First-principles data

crystal; system; method; zero-point vibrational energy (ZPVE) [eV]
gaseous RuOCl⁻; quintet, anion of: chlorooxoruthenium; ωB97X-D3(BJ); 0.083